Calculated properties

Crystal, System, Functional, Remark, Result
Si36N22C28H54 model of a-SiCN:H at 39 at% H, "reaction Si-CH3 + HCl → Si-Cl + CH4 of one molecule with one Si-CH3 bond, at one 1.87 Å bond picked for a low transition state and for a low product, with the attacked Si bonded to 2 N and 2 C, and the leaving C to 3 H and 1 Si at angles of 110°, 111° and 113° to the bond", r2SCAN+rVV10, the glass is a bond-switching model, "zero-point correction ΔE_ZPE for the intact molecule adjacent to the bond before reaction (vs. isolated molecule and pristine glass) 0.06 eV; ZPVE correction to the reaction energy (free molecule and guest-free glass as reactants, by-product released to the gas phase) 0.09 eV"
amorphous Si44N62H26 (a model of SiN:H at 20 at.% H concentration), "reaction Si-N + HF → Si-F + H-N of one molecule with one Si-N bond, for one representative 1.76 Å Si–N bond, attacked Si coordinated by 4 N, leaving N by 3 Si, at 120° and 122° to the breaking bond", r2SCAN+rVV10, the glass is a bond-switching model, zero-point correction ΔE_ZPE for the intact molecule adjacent to the bond before reaction (vs. isolated molecule and pristine glass) 0.06 eV
organosilicate glass (SiCOH) with CH2 as a quarter of its bridges (modelled as Si32C16O48H32), "reaction Si-O + H2 → Si-H + H-O of one molecule with one Si-O bond, at one 1.62 Å bond picked as typical, with the attacked Si bonded to 3 O and 1 C, and the leaving O to 2 Si at an angle of 138° to the bond", r2SCAN+rVV10, the glass is a bond-switching model, zero-point correction ΔE_ZPE for the intact molecule adjacent to the bond before reaction (vs. isolated molecule and pristine glass) 0.07 eV; zero-point energy correction to the transition-state energy relative to the free gas and the empty glass 0.14 eV; zero-point vibrational energy correction to the reaction energy (isolated molecule and bare glass as reactants) 0.28 eV
Si4O5N2 (amorphous), "reaction Si-N + H2O → Si-OH + H-N of one molecule with one Si-N bond, one representative scissile bond of 1.73 Å making angles of 107° and 129° at N, first shells: 2 O and 2 N around the attacked Si, 3 Si around the leaving N", r2SCAN+rVV10, a learned potential made the glass; other bonds change too, zero-point correction ΔE_ZPE for the intact molecule adjacent to the bond before reaction (vs. isolated molecule and pristine glass) 0.13 eV
amorphous SiBCN with 8 at.% H (Si28B24N54C8H10 model), "reaction Si-N + HF → Si-F + H-N of one molecule with one Si-N bond, one bond picked for low TS energy, r = 1.86 Å, attacked Si coordination: 3 N + 1 C, leaving N coordination: 3 Si (107°, 119° to the bond)", r2SCAN+rVV10, the glass is a bond-switching model; this glass's gap and easiest reactions may be those of defects, zero-point correction ΔE_ZPE for the intact molecule adjacent to the bond before reaction (vs. isolated molecule and pristine glass) 0.05 eV
BPSG with an atomic ratio B:P:Si = 3:2:14 (modeled as Si28B6P4O75), "reaction B-O + NH3 → B-NH2 + H-O of one molecule with one B-O bond, at a representative 1.35 Å B–O bond, attacked B coordinated by 3 O, leaving O by 1 B and 1 Si, B–O–Si angle 149°", r2SCAN+rVV10, the glass is a bond-switching model; other bonds change too, zero-point correction ΔE_ZPE for the intact molecule adjacent to the bond before reaction (vs. isolated molecule and pristine glass) 0.18 eV
SiO2 (amorphous), "reaction Si-O + NH3 → Si-NH2 + H-O of one molecule with one Si-O bond, one site chosen for a low-lying TS, d(Si–O) = 1.63 Å, ∠Si–O–Si = 143°, 4 O on the attacked Si, 2 Si on the leaving O", r2SCAN+rVV10, a learned potential made the glass; other bonds change too, zero-point correction ΔE_ZPE for the intact molecule adjacent to the bond before reaction (vs. isolated molecule and pristine glass) 0.14 eV
amorphous SiOCN with 11% H (modelled as Si40O40N18C10H14), "reaction Si-C + H2 → Si-H + H-C of one molecule with one Si-C bond, at one 1.98 Å bond picked for a low transition state, with the attacked Si bonded to 2 O, 1 N and 1 C, and the leaving C to 2 H and 2 Si at angles of 97°, 109° and 140° to the bond", r2SCAN+rVV10, the glass is a bond-switching model, zero-point correction ΔE_ZPE for the intact molecule adjacent to the bond before reaction (vs. isolated molecule and pristine glass) 0.08 eV; zero-point vibrational energy correction to the reaction energy (isolated molecule and bare glass as reactants) 0.28 eV
amorphous Hf2Si2O5N2, "reaction Si-O + H2O → Si-OH + H-O of one molecule with one Si-O bond, at one 1.59 Å bond picked as typical, with the attacked Si bonded to 3 O and 1 N, and the leaving O to 2 Si at an angle of 171° to the bond", r2SCAN+rVV10, a learned potential made the glass; other bonds change too, zero-point correction ΔE_ZPE for the intact molecule adjacent to the bond before reaction (vs. isolated molecule and pristine glass) 0.11 eV
"a-SiO2 (1 OH per 6 Si, Si36O75H6 supercell)", "reaction Si-OH + HCl → Si-Cl + H2O of one molecule with one Si-OH bond, one site selected for low TS energy, d(Si–O) = 1.62 Å, ∠Si–O–H = 118°, attacked Si with 4 O neighbors, leaving O with 1 H and 1 Si", r2SCAN+rVV10, the glass is a bond-switching model, "zero-point correction ΔE_ZPE for the intact molecule adjacent to the bond before reaction (vs. isolated molecule and pristine glass) 0.06 eV; ZPVE correction to the reaction energy (free molecule and guest-free glass as reactants, by-product released to the gas phase) 0.05 eV"
silicon-rich amorphous SiN:H containing 13 at.% hydrogen (modeled as Si52N56H16), "reaction Si-N + H2O → Si-OH + H-N of one molecule with one Si-N bond, at one 1.75 Å bond picked for a low transition state, with the attacked Si bonded to 3 N and 1 Si, and the leaving N to 1 H and 2 Si at angles of 109° and 123° to the bond", r2SCAN+rVV10, the glass is a bond-switching model, zero-point correction ΔE_ZPE for the intact molecule adjacent to the bond before reaction (vs. isolated molecule and pristine glass) 0.06 eV
a-SiC:H with 42 at.% H (modeled as Si40C44H60), "reaction Si-H + NH3 → Si-NH2 + H2 of one molecule with one Si-H bond, at one 1.49 Å bond picked as typical, with the attacked Si bonded to 1 H, 2 C and 1 Si, and the leaving H to 1 Si", r2SCAN+rVV10, the glass is a bond-switching model, "zero-point correction ΔE_ZPE for the intact molecule adjacent to the bond before reaction (vs. isolated molecule and pristine glass) 0.06 eV; zero-point energy correction to the transition-state energy relative to the free gas and the empty glass -0.05 eV; ZPVE correction to the reaction energy (free molecule and guest-free glass as reactants, by-product released to the gas phase) -0.16 eV"
organosilicate glass (SiCOH) with one methyl group to three Si (modelled as Si30C10O55H30), "reaction Si-CH3 + H2 → Si-H + CH4 of one molecule with one Si-CH3 bond, at one 1.84 Å bond picked as typical, with the attacked Si bonded to 3 O and 1 C, and the leaving C to 3 H and 1 Si at angles of 111°, 111° and 111° to the bond", r2SCAN+rVV10, the glass is a bond-switching model, "zero-point correction ΔE_ZPE for the intact molecule adjacent to the bond before reaction (vs. isolated molecule and pristine glass) 0.06 eV; ZPVE correction to the reaction energy (free molecule and guest-free glass as reactants, by-product released to the gas phase) 0.19 eV"
amorphous phosphosilicate with a 1:8 phosphorus-to-silicon atom ratio (represented by Si32P4O74), "reaction P=O + NH3 → P(NH2)-OH of one molecule with one P=O bond, at a 1.46 Å bond chosen as representative, where the P under attack has four O neighbors at 1.46, 1.55, 1.57 and 1.57 Å and the O of the double bond is bonded to 1 P", r2SCAN+rVV10, the glass is a bond-switching model; other bonds change too, zero-point correction ΔE_ZPE for the intact molecule adjacent to the bond before reaction (vs. isolated molecule and pristine glass) 0.15 eV
organosilicate glass (SiCOH) with two methyl groups to three Si (modelled as Si27C18O45H54), "reaction Si-O + H2 → Si-H + H-O of one molecule with one Si-O bond, at one 1.63 Å bond picked for a low transition state, with the attacked Si bonded to 3 O and 1 C, and the leaving O to 2 Si at an angle of 134° to the bond", r2SCAN+rVV10, the glass is a bond-switching model, zero-point correction ΔE_ZPE for the intact molecule adjacent to the bond before reaction (vs. isolated molecule and pristine glass) 0.06 eV; zero-point energy correction to the transition-state energy relative to the free gas and the empty glass 0.12 eV; zero-point vibrational energy correction to the reaction energy (isolated molecule and bare glass as reactants) 0.24 eV
Si46N32C26H28 model of a-SiCN:H at 21 at% H, "reaction Si-C + HF → Si-F + H-C of one molecule with one Si-C bond, a single 1.91 Å bond, picked for its low product energy, between the attacked Si (bound to 2 N, 2 C) and the leaving C (bound to 1 H, 3 Si, angles to the bond 84°, 114°, 122°)", r2SCAN+rVV10, the glass is a bond-switching model; this glass's gap and easiest reactions may be those of defects, zero-point correction ΔE_ZPE for the intact molecule adjacent to the bond before reaction (vs. isolated molecule and pristine glass) 0.05 eV; zero-point energy correction to the transition-state energy relative to the free gas and the empty glass -0.04 eV; zero-point vibrational energy correction to the reaction energy (isolated molecule and bare glass as reactants) 0.15 eV
AlN (amorphous), "reaction Al-N + H2 → Al-H + H-N of one molecule with one Al-N bond, one representative bond of length 1.97 Å between the attacked Al (bound to 4 N) and the departing N (bound to 4 Al, at 89°, 107° and 112° to the bond)", r2SCAN+rVV10, a learned potential made the glass, zero-point correction ΔE_ZPE for the intact molecule adjacent to the bond before reaction (vs. isolated molecule and pristine glass) 0.18 eV
FSG dielectric (SiOF) with [F] = 7 at.% (Si36F8O68), "reaction Si-F + HBr → Si-Br + HF of one molecule with one Si-F bond, attack at Si bearing 1 F and 3 O, leaving F attached to 1 Si, at one 1.59 Å bond selected for a low-energy TS", r2SCAN+rVV10, the glass is a bond-switching model, "zero-point correction ΔE_ZPE for the intact molecule adjacent to the bond before reaction (vs. isolated molecule and pristine glass) 0.04 eV; zero-point energy correction to the transition-state energy relative to the free gas and the empty glass 0.02 eV; ZPVE correction to the reaction energy (free molecule and guest-free glass as reactants, by-product released to the gas phase) 0.04 eV"
GeS2 (amorphous), "reaction Ge-S + H2O → Ge-OH + H-S of one molecule with one Ge-S bond, one bond chosen as representative, 2.23 Å long, coordination 4 S at the attacked Ge and 2 Ge at the leaving S, angle at that S 109°", r2SCAN+rVV10, a learned potential made the glass; other bonds change too, zero-point correction ΔE_ZPE for the intact molecule adjacent to the bond before reaction (vs. isolated molecule and pristine glass) 0.09 eV
Zr2Al2O7 (amorphous), "reaction Al-O + H2O → Al-OH + H-O of one molecule with one Al-O bond, for one 2.08 Å bond taken as typical, with O (coordinated to 2 Al and 2 Zr, at 91°, 94° and 109° to the bond) displaced from the attacked Al (5-fold coordinated by O)", r2SCAN+rVV10, a learned potential made the glass; other bonds change too, zero-point correction ΔE_ZPE for the intact molecule adjacent to the bond before reaction (vs. isolated molecule and pristine glass) 0.10 eV; zero-point energy correction to the transition-state energy relative to the free gas and the empty glass 0.03 eV; zero-point vibrational energy correction to the reaction energy (isolated molecule and bare glass as reactants) 0.14 eV
amorphous SiO_x (x = 1.5) in a supercell of composition Si44O66, "reaction Si-Si + NH3 → Si-NH2 + H-Si of one molecule with one Si-Si bond, for one 2.29 Å bond taken as typical, between an attacked Si with 2 O and 2 Si nearest neighbours and a leaving Si with 1 O and 3 Si at 101°, 104° and 110° to the bond", r2SCAN+rVV10, the glass is a bond-switching model, zero-point correction ΔE_ZPE for the intact molecule adjacent to the bond before reaction (vs. isolated molecule and pristine glass) 0.06 eV; zero-point vibrational energy correction to the reaction energy (isolated molecule and bare glass as reactants) 0.04 eV
HfSiO4 (amorphous), "reaction Hf-O + NH3 → Hf-NH2 + H-O of one molecule with one Hf-O bond, attack at Hf 6-fold coordinated by O, leaving O 2-fold coordinated by Hf with a 107° bond angle, one 1.97 Å bond chosen for low TS and product energies", r2SCAN+rVV10, a learned potential made the glass; other bonds change too, zero-point correction ΔE_ZPE for the intact molecule adjacent to the bond before reaction (vs. isolated molecule and pristine glass) 0.14 eV
amorphous Si3N4, "reaction Si-N + NH3 → Si-NH2 + H-N of one molecule with one Si-N bond, at one 1.8 Å bond picked for a low transition state, with the attacked Si bonded to 4 N, and the leaving N to 3 Si at angles of 114° and 115° to the bond", r2SCAN+rVV10, a learned potential made the glass; other bonds change too, zero-point correction ΔE_ZPE for the intact molecule adjacent to the bond before reaction (vs. isolated molecule and pristine glass) 0.13 eV
amorphous Si-O-C network in which 9% of the atoms are C and none are H (model stoichiometry Si42C10O64), "reaction Si-C + H2O → Si-OH + H-C of one molecule with one Si-C bond, at one 1.98 Å bond picked for a low product, with the attacked Si bonded to 3 O and 1 C, and the leaving C to 4 Si at angles of 108°, 108° and 120° to the bond", r2SCAN+rVV10, the glass is a bond-switching model; other bonds change too, zero-point correction ΔE_ZPE for the intact molecule adjacent to the bond before reaction (vs. isolated molecule and pristine glass) 0.15 eV
"hydrogenated amorphous silicon, with 10% H (modelled as H12Si108)", "reaction Si-Si + HF → Si-F + H-Si of one molecule with one Si-Si bond, at one 2.37 Å bond picked as typical, with the attacked Si bonded to 4 Si, and the leaving Si to 4 Si at angles of 90°, 96° and 116° to the bond", r2SCAN+rVV10, a learned potential made the glass; some cells of the glass have a lower form, zero-point correction ΔE_ZPE for the intact molecule adjacent to the bond before reaction (vs. isolated molecule and pristine glass) 0.02 eV; zero-point vibrational energy correction to the reaction energy (isolated molecule and bare glass as reactants) 0.02 eV